r²SCAN+rVV10 gives FeS (space group No. 67) a Fe 3d electron count per atom (filled states) of 6.5, a normalized first moment of the occupied Fe 3d projected density of states about the VBM of -3.08 eV, a S 3p electron count per atom (filled states) of 4.7 and a normalized first moment of the occupied S 3p projected density of states about the VBM of -4.30 eV.
r²SCAN+rVV10 predicts that C18H14N2O6 (space group No. 2) has a N 2p electron count per atom (filled states) of 2.7 and a normalized first moment of the occupied N 2p projected density of states about the VBM of -5.73 eV.
r²SCAN+rVV10 gives C18H20B2F6MnN12Sb (space group No. 2) a H 1s electron count per atom (filled states) of 0.7, a normalized first moment of the occupied H 1s projected density of states about the VBM of -7.23 eV, a F 2p electron count per atom (filled states) of 5.6 and a normalized first moment of the occupied F 2p projected density of states about the VBM of -5.39 eV.
r²SCAN predicts that CaMgZn (space group No. 189) has a Zn 3d electron count per atom (filled states) of 10 and a mean energy of the filled zinc 3d states measured from the Fermi level of -7.30 eV.
r²SCAN gives Ba4SrCa (space group No. 10) a Ba 5p electron count per atom (filled states) of 6.0 and a mean energy of the filled barium 5p states measured from the Fermi level of -14.67 eV.
r²SCAN predicts that Sn13O10F6 (space group No. 15) has a Sn 5s electron count per atom (filled states) of 1.6, a normalized first moment of the occupied Sn 5s projected density of states about the VBM of -4.32 eV, a Sn 5p electron count per atom (filled states) of 1.2, a normalized first moment of the occupied Sn 5p projected density of states about the VBM of -3.01 eV, an O 2p electron count per atom (filled states) of 5.0 and a normalized first moment of the occupied O 2p projected density of states about the VBM of -4.01 eV.
r²SCAN predicts that ZnSn2O5 (space group No. 63) has a Zn 3d electron count per atom (filled states) of 10, a normalized first moment of the occupied Zn 3d projected density of states about the VBM of -4.30 eV, a Sn 5s electron count per atom (filled states) of 0.6, a normalized first moment of the occupied Sn 5s projected density of states about the VBM of -6.80 eV, a Sn 5p electron count per atom (filled states) of 0.9 and a normalized first moment of the occupied Sn 5p projected density of states about the VBM of -4.14 eV.
r²SCAN+rVV10 gives YPuBr5 (space group No. 11) an Y 4d electron count per atom (filled states) of 1.7, a Pu 6d electron count per atom (filled states) of 1.7, a Pu 5f electron count per atom (filled states) of 5.7, a mean energy of the filled plutonium 5f states measured from the Fermi level of -0.80 eV, a Br 4p electron count per atom (filled states) of 5.3 and a mean energy of the filled bromine 4p states measured from the Fermi level of -4.84 eV.
r²SCAN+rVV10 gives Sc4Bi3Se (space group No. 65) a Sc 3d electron count per atom (filled states) of 1.8, a mean energy of the filled scandium 3d states measured from the Fermi level of -2.63 eV, a Bi 6s electron count per atom (filled states) of 1.7, a mean energy of the filled bismuth 6s states measured from the Fermi level of -11.47 eV, a Bi 6p electron count per atom (filled states) of 4.0 and a mean energy of the filled bismuth 6p states measured from the Fermi level of -2.92 eV.
r²SCAN+rVV10 predicts that C15H11ClO2 (space group No. 2) has a C 2p electron count per atom (filled states) of 2.8, a normalized first moment of the occupied C 2p projected density of states about the VBM of -4.84 eV, a H 1s electron count per atom (filled states) of 0.7, a normalized first moment of the occupied H 1s projected density of states about the VBM of -5.66 eV, an O 2p electron count per atom (filled states) of 4.5 and a normalized first moment of the occupied O 2p projected density of states about the VBM of -3.21 eV.
r²SCAN predicts that Rb2CuF6 (space group I4/mmm) has a Rb 4p electron count per atom (filled states) of 6.0, a normalized first moment of the occupied Rb 4p projected density of states about the VBM of -7.02 eV, a Cu 3d electron count per atom (filled states) of 8.6, a normalized first moment of the occupied Cu 3d projected density of states about the VBM of -4.30 eV, a F 2p electron count per atom (filled states) of 5.6 and a normalized first moment of the occupied F 2p projected density of states about the VBM of -2.03 eV.
r²SCAN+rVV10 predicts that La4As3 (space group No. 220) has a La 5d electron count per atom (filled states) of 2.1, a La 4f electron count per atom (filled states) of 0.2, a mean energy of the filled lanthanum 4f states measured from the Fermi level of -1.90 eV, an As 4s electron count per atom (filled states) of 1.5, a mean energy of the filled arsenic 4s states measured from the Fermi level of -10.61 eV and an As 4p electron count per atom (filled states) of 3.7.
r²SCAN+rVV10 predicts that Th(NO3)2(OH)2·2H2O (space group No. 15) has a H 1s electron count per atom (filled states) of 0.3, a normalized first moment of the occupied H 1s projected density of states about the VBM of -6.02 eV, an O 2p electron count per atom (filled states) of 4.6 and a normalized first moment of the occupied O 2p projected density of states about the VBM of -2.75 eV.
r²SCAN predicts that Tm2Si2O7 (space group No. 12) has a Tm 5d electron count per atom (filled states) of 1.1, a normalized first moment of the occupied Tm 5d projected density of states about the VBM of -2.78 eV, a Si 3p electron count per atom (filled states) of 0.9, a normalized first moment of the occupied Si 3p projected density of states about the VBM of -3.94 eV, an O 2p electron count per atom (filled states) of 5.1 and a normalized first moment of the occupied O 2p projected density of states about the VBM of -2.23 eV.
r²SCAN+rVV10 gives Tl2Ag2HfSe4 (space group No. 12) a Se 4p electron count per atom (filled states) of 4.6 and a normalized first moment of the occupied Se 4p projected density of states about the VBM of -2.85 eV.
r²SCAN gives Ni3AsS (space group No. 26) a Ni 3d electron count per atom (filled states) of 8.8, a mean energy of the filled nickel 3d states measured from the Fermi level of -2.30 eV, an As 4s electron count per atom (filled states) of 1.7, a mean energy of the filled arsenic 4s states measured from the Fermi level of -12.43 eV, an As 4p electron count per atom (filled states) of 3.7 and a mean energy of the filled arsenic 4p states measured from the Fermi level of -5.00 eV.
r²SCAN gives CaRh3SnGe (space group No. 187) a Ge 4s electron count per atom (filled states) of 1.4, a mean energy of the filled germanium 4s states measured from the Fermi level of -9.41 eV, a Ge 4p electron count per atom (filled states) of 2.8 and a mean energy of the filled germanium 4p states measured from the Fermi level of -3.85 eV.
r²SCAN gives MnNiRhSn (space group No. 119) a Sn 5s electron count per atom (filled states) of 1.4, a mean energy of the filled tin 5s states measured from the Fermi level of -8.85 eV, a Sn 5p electron count per atom (filled states) of 3.1 and a mean energy of the filled tin 5p states measured from the Fermi level of -4.32 eV.
r²SCAN+U gives CoGa2TeO6 (space group C2/c) a Te 5s electron count per atom (filled states) of 1.5, a normalized first moment of the occupied Te 5s projected density of states about the VBM of -8.62 eV, a Te 5p electron count per atom (filled states) of 1.8, a normalized first moment of the occupied Te 5p projected density of states about the VBM of -4.98 eV, an O 2p electron count per atom (filled states) of 5.0 and a normalized first moment of the occupied O 2p projected density of states about the VBM of -3.26 eV.
r²SCAN predicts that NaPbTi2O6 (space group No. 15) has an O 2p electron count per atom (filled states) of 4.9 and a mean energy of the filled oxygen 2p states measured from the Fermi level of -3.65 eV.
r²SCAN predicts that Rb2KInF6 (space group I4/m) has a Rb 4p electron count per atom (filled states) of 6.0, a normalized first moment of the occupied Rb 4p projected density of states about the VBM of -6.89 eV, a K 3p electron count per atom (filled states) of 6.0, a normalized first moment of the occupied K 3p projected density of states about the VBM of -8.93 eV, an In 5s electron count per atom (filled states) of 0.4 and a normalized first moment of the occupied In 5s projected density of states about the VBM of -3.30 eV.
r²SCAN gives Ca2Pd4Sn3Ge (space group P-4m2) a Ge 4s electron count per atom (filled states) of 1.6, a mean energy of the filled germanium 4s states measured from the Fermi level of -8.49 eV, a Ge 4p electron count per atom (filled states) of 3.0 and a mean energy of the filled germanium 4p states measured from the Fermi level of -3.05 eV.
r²SCAN gives Ba2Au2Ga (space group C2/m) a Ga 4p electron count per atom (filled states) of 2.8 and a mean energy of the filled gallium 4p states measured from the Fermi level of -2.07 eV.
r²SCAN gives Ba4PdTi2O10 (space group No. 64) an O 2p electron count per atom (filled states) of 5.1 and a normalized first moment of the occupied O 2p projected density of states about the VBM of -2.16 eV.
r²SCAN gives Ag3GeO4 (space group No. 218) an O 2p electron count per atom (filled states) of 5.0 and a mean energy of the filled oxygen 2p states measured from the Fermi level of -3.90 eV.
r²SCAN gives Sc6HfZr5 (space group No. 12) a Sc 3d electron count per atom (filled states) of 1.8, a mean energy of the filled scandium 3d states measured from the Fermi level of -1.00 eV, a Hf 5d electron count per atom (filled states) of 3.1, a mean energy of the filled hafnium 5d states measured from the Fermi level of -1.21 eV, a Zr 4d electron count per atom (filled states) of 3.2 and a mean energy of the filled zirconium 4d states measured from the Fermi level of -1.19 eV.
r²SCAN+rVV10 gives C13H19N3O2 (space group No. 4) a N 2p electron count per atom (filled states) of 3.2 and a normalized first moment of the occupied N 2p projected density of states about the VBM of -4.20 eV.
r²SCAN gives Ca3RhAl3Si2 (space group No. 189) a Rh 4d electron count per atom (filled states) of 8.6, a mean energy of the filled rhodium 4d states measured from the Fermi level of -2.16 eV, an Al 3p electron count per atom (filled states) of 2.4, a mean energy of the filled aluminum 3p states measured from the Fermi level of -2.96 eV, a Si 3p electron count per atom (filled states) of 3.6 and a mean energy of the filled silicon 3p states measured from the Fermi level of -2.06 eV.
r²SCAN predicts that CaAuZnAl2 (space group Imm2) has an Au 5d electron count per atom (filled states) of 9.7, a mean energy of the filled gold 5d states measured from the Fermi level of -5.30 eV, a Zn 3d electron count per atom (filled states) of 10, a mean energy of the filled zinc 3d states measured from the Fermi level of -7.47 eV, an Al 3p electron count per atom (filled states) of 2.8 and a mean energy of the filled aluminum 3p states measured from the Fermi level of -2.88 eV.
r²SCAN gives Cs3SrCd2F9 (space group No. 164) a Cs 5p electron count per atom (filled states) of 5.9, a normalized first moment of the occupied Cs 5p projected density of states about the VBM of -5.20 eV, a Cd 4d electron count per atom (filled states) of 9.9, a normalized first moment of the occupied Cd 4d projected density of states about the VBM of -4.85 eV, a F 2p electron count per atom (filled states) of 5.8 and a normalized first moment of the occupied F 2p projected density of states about the VBM of -1.41 eV.
r²SCAN+U gives Li2CrTiO4 (space group No. 62) a Cr 3d electron count per atom (filled states) of 4.2, a normalized first moment of the occupied Cr 3d projected density of states about the VBM of -4.00 eV, a Ti 3d electron count per atom (filled states) of 2.2, a normalized first moment of the occupied Ti 3d projected density of states about the VBM of -3.82 eV, an O 2p electron count per atom (filled states) of 5.1 and a normalized first moment of the occupied O 2p projected density of states about the VBM of -5.26 eV.
r²SCAN+U gives KPuVO5 (space group No. 15) a K 3p electron count per atom (filled states) of 6.0, a normalized first moment of the occupied K 3p projected density of states about the VBM of -12.42 eV, a Pu 6d electron count per atom (filled states) of 1.3, a normalized first moment of the occupied Pu 6d projected density of states about the VBM of -3.88 eV, a Pu 5f electron count per atom (filled states) of 4.8 and a normalized first moment of the occupied Pu 5f projected density of states about the VBM of -1.37 eV.